Simulation summary

| Compound | Space group | Theory | ΔE_coh (AFQMC − DFT) [eV/atom] |
|---|---|---|---|
| CaSi7P10 | P1 | AFQMC on cohesion (against r2SCAN) | 0.11 |
| rock salt magnesium selenide | Fm-3m | AFQMC on cohesion (against r2SCAN+rVV10) | -0.14 |